Simulation summary

With r²SCAN, we obtain for the (11-20) surface of Mg2Zn2S3Se (P3m1) (5.9 Å film) an ionisation energy of 6.15 eV. Calculations on the (100) surface of Mg2SnO4 (Pbam) (7.8 Å film) with PBE yield an ionisation energy of 6.50 eV. Calculations on the (001) surface of Li4NH (I41/a) (7.4 Å film) with LDA yield an ionisation energy of 2.64 eV. Calculations on a sheet of Zr2TiS3Se3 (R3, rhombohedral) (1 layer thick) with PBE+D3(BJ) yield a theoretical Eg (direct) of 0.678 eV. With MACE-MPA-0 (machine-learned potential), we obtain for the (010) facet of Zr2NbMoC4 (C2/m, monoclinic) (8.0 Å thick) a surface energy per unit area of 2.69 J/m2. With PBEsol, we obtain for the (110) surface of CuSn4 (Ccce) (5.5 Å film) a surface energy per unit area of 0.48 J/m2. Calculations on C54 TiSi2 (Fddd) with optB88-vdW yield a N(E) within ~0.2 eV of EF of 0.372 states/eV per atom. Calculations on CoAl6 (C2/m) with PBE yield a N(E) within ~0.2 eV of EF of 0.436 states/eV per atom. With MACE-MPA-0+D3(BJ) (machine-learned potential), we obtain for WMoTe4 (Cm) a Voigt–Reuss–Hill shear modulus of 21.45 GPa, a Young's modulus (Voigt–Reuss–Hill average) of 54.36 GPa and a νH of 0.267. Calculations on a (001) film of W2Mo (about 14 Å thick, with Ru for the outermost W) with r²SCAN yield a N(E) within ~0.2 eV of EF of 0.671 states/eV per atom. With LDA, we obtain for the (110) facet of gamma-copper(I) chloride (11.2 Å thick) an EA of 4.23 eV. Calculations on Fe substituting for Co in CoF2 (P42/mnm) (under -1.6% of biaxial strain in the (001) plane, 1 in 8) with HSE06 yield a theoretical largest gap near EF of 3.112 eV, a theoretical energy gap between occupied and unoccupied states of 3.112 eV, a total spin magnetic moment of the cell of 25 μ_B and a maximum atom-resolved spin moment of 3.422 μ_B. With PW91, we obtain for In2AlP2Sb (Imm2) a hole effective mass mh* harmonically averaged over directions of 0.107 m0. Calculations on a neutral S-on-Se antisite (site 2 of 2) in Pt2SSe2Te (P3m1) (24-atom cell) with PBE+D3(BJ) yield a N(E) within ~0.4 eV of EF of 0.286 states/eV per atom. Calculations on Mn substituting for In in InAs (P3m1) (1 in 18) with PBEsol (remark: doubtful: the moment doesn't fit the electron count, so bands are partly filled on this k-mesh) yield a total spin magnetic moment of the cell of 3.778 μ_B and a maximum atom-resolved spin moment of 3.471 μ_B. Calculations on a substitutional germanium impurity at the boron site in calcite-type scandium borate (1 in every 6 substituted) with PBE (remark: doubtful) yield a maximum atom-resolved spin moment of 0.343 μ_B. Calculations on a (110) film of radium (thickness of about 11 Å, with substitution of the outermost Ra by Mo) with LDA yield a N(E) within ~0.2 eV of EF of 7.251 states/eV per atom and a maximum atom-resolved spin moment of 0.000 μ_B. Calculations on the (100) facet of ordered Hf0.5Ti0.5Si (Pmn2_1, orthorhombic) (3.7 Å thick) with rSCAN yield a N(E) within ~0.2 eV of EF of 0.587 states/eV per atom. Calculations on a (111) film of molybdenum (thickness of about 8 Å, with substitution of the outermost Mo by W) with PBEsol yield a theoretical band gap of 0.00 eV. Calculations on a sheet of Bi2Sb2S3Te2Se (Cm) (2 layers) with HSE06@PBE yield a theoretical Eg (direct) of 0.846 eV. With PBE, we obtain for ordered CdS0.5Se0.5 (P3m1, trigonal) a cell volume per atom of 27.7 Å^3/atom. Calculations on a neutral Li interstitial in ZnO (P42/mnm) (under +3% of biaxial strain in the (001) plane, 32-atom cell) with PBEsol yield a largest displacement of a host atom of 0.289 Å. Calculations on a sheet of ordered W0.5Mo0.5STe (Cm, monoclinic) (1 layer thick) with r2SCAN+D3(BJ) yield an EA of 3.82 eV. Calculations on Mn3Co3Sn2 (Amm2, orthorhombic) with PBEsol (remark: doubtful: it includes the strain energy of another functional's geometry) yield a heat of formation of 0.08 eV atom⁻¹. Calculations on a sheet of NbWTe4 (Cm) (3 layers) with r²SCAN yield a work function φ of 5.05 eV. With SCAN, we obtain for Au2As2P (C2/m, monoclinic) (remark: doubtful: it includes the strain energy of another functional's geometry) a heat of formation of -0.07 eV atom⁻¹. Calculations on a sheet of YCBr with PBE yield a cell parameter a of 3.792 Å, a unit-cell parameter b of 7.038 Å and a z_max − z_min of the atomic positions of 6.667 Å. Calculations on In6P4SbAs (C222) with HSE06 yield a theoretical band gap of 0.78 eV. With PBE+D3(BJ), we obtain for SnSSe (P63mc) a cell parameter a of 3.749 Å, a c of 11.76 Å, a D_calc of 5.331 g/cm^3, an average distance from each atom to its closest neighbor of 2.640 Å and an average spacing between adjacent layers of 5.880 Å. With r²SCAN, we obtain for a substitutional gallium impurity at the aluminum site (site 2 of 3) in Na7Al3O8 (P-1, triclinic) (1 in every 6 substituted) an energy of substitution of 2.95 eV. With PBE, we obtain for NaCu4S2O2 (P3m1) a D_calc of 4.765 g/cm^3, an average distance from each atom to its closest neighbor of 2.099 Å, a cell parameter a of 3.643 Å, a c of 11.32 Å, a mean nearest-neighbour (NN) distance of sulfur for a coordination number of 4 of 2.157 Å and a mean nearest-neighbour (NN) distance of oxygen for a coordination number of 4 of 2.127 Å. Calculations on a substitutional cobalt impurity at the iron site (site 2 of 3) in NiFe (C2, monoclinic) (x_Co = 8.33%) with r²SCAN yield a N(E) within ~0.4 eV of EF of 0.676 states/eV per atom, an electron spin polarization in an energy window around EF of -61.12 %, a total spin magnetic moment of the cell of 41.75 μ_B and a maximum atom-resolved spin moment of 3.010 μ_B.